Calculated properties

We ran r2SCAN on Ga₃Ru₂Ca in Cmcm, no. 63 and found that its lattice parameter a is 9.626 Å, its cell length b is 7.770 Å and its lattice constant c is 5.786 Å.
When NbLuO₄ in I4₁/amd, no. 141 is calculated with PBEsol, the average electron effective mass is 0.97 m_0.
We ran MS0 on substitutional Ga on the Pt site in Pt₂Bi₂O₇ in Fd-3m, no. 227 (on 1 of 8 sublattice sites) (remark: doubtful: it includes the strain energy of another functional's geometry) and found that its substitutional energy is -3.03 eV.
We ran r2SCAN on a neutral Rh vacancy (next to 1 Al and 11 Rh) in AlRh₈ in I4/mmm, no. 139 (supercell size: 27 atoms, chemical potential limit: Rh-rich) and found that its formation enthalpy is 1.91 eV.
We ran HSE06 on neutral antisite As on the Al sublattice (next to 4 As) in AlInPAs in Pmm2, no. 25 (32-atom simulation cell, with respect to the elemental phases) (remark: doubtful: it includes the strain energy of another functional's geometry) and found that its formation enthalpy is 2.75 eV.
When Ni₃Pt₃Co in Imm2, no. 44 is calculated with PBEsol, the V/N is 12.6 Å^3/atom.
When the (110) surface of VFe4Pt5 in P4/mmm (7.6 Å film) is calculated with SevenNet-l3i5 (machine-learned potential), the specific surface energy is 2.22 J/m^2.
When a neutral Cl vacancy in tetragonal BiOCl in P4/nmm, no. 129 (supercell size: 24 atoms) is calculated with r2SCAN+D3(BJ), the mean outward NN displacement Δr around the defect is -0.014 Å and the maximum host-atom displacement is 0.075 Å.
We ran TM on substitutional C on the P site (site 1 of 3) in Al₂Ga₆N₅P₃ in Pm, no. 6 (on 1 of 6 sublattice sites) (remark: doubtful: it includes the strain energy of another functional's geometry) and found that its substitutional energy is 1.32 eV.
When Nb substituting for Ta in Ta2V2C3 in P-1 (1 in 10) is calculated with PBEsol, the electronic DOS in a window of about ±0.4 eV centered on the Fermi energy is 0.485 states/eV per atom.
When substitutional I on the Te site in tetradymite (Bi₂Te₂S) in R-3m, no. 166 (on 1 of 14 sublattice sites) is calculated with r2SCAN+D3(BJ), the lattice parameter a is 4.309 Å, the lattice constant c is 30.09 Å, the average nearest-neighbor distance at the 3-coordinate dopant site is 3.240 Å and the atomic volume change ΔΩ/Ω0 is 1.316 %.
We ran WC on Pt₂Fe in I4/mmm, no. 139 (remark: doubtful) and found that its magnetocrystalline anisotropy energy E_MCA (positive favors an easy axis) is 1.098 meV/atom and its magnetocrystalline anisotropy energy density (positive for an easy axis) is 12.61 MJ/m³.